First-principles data

Compound & System & Method & Remark & in-plane infrared intensity I_x + I_y per cell [km/mol] \\
\hline
Si(001)-(2×1) surface terminated with hydrogen except at the reaction site & band of the rock of SiH2 bonded to Ge and Si (mixed with the rock of SiH3 bonded to Si; motion of the slab's own bonds; one mode per cell) at the reacting site after the step Si2H6(g) → Si2H5* + H* (at the two atoms of one dimer (bare Si and bare Ge)), lateral cell size 2.4 nm² & PBEsol & not checked against measurements; the product may have lower forms; less sure, as it couples to atoms that were held; rough, from few k-points & 3.6 \\
α-quartz SiO2(10-10) with 7.6 vicinal silanols per nm² & band of the bend of OH bonded to Si (mixed with the motion of the slab's own bonds; 10 modes per cell), lateral cell size 1.3 nm² & PBEsol & not checked against measurements; rough, from few k-points & 800 \\